Crystal	Symmetry	System	Method	ΔE vs. the undeformed cell [meV per atom]	Mean biaxial stress (tension positive) [GPa]
Al5P4Sb	R3m	+1% biaxial strain in the (0001) plane, other dimensions held	r2SCAN	2.658	1.912